Compound & Space group & Method & Remark & Energy relative to the composition-weighted average of Sb$_4$As$_2$TeS$_3$ and Sb$_4$P$_2$TeS$_3$ in their Cm forms [meV per atom] \\
\hline
Sb$_4$AsPTeS$_3$ & Cm & MS-B86bl & doubtful: it includes the strain energy of another functional's geometry & 5.663 \\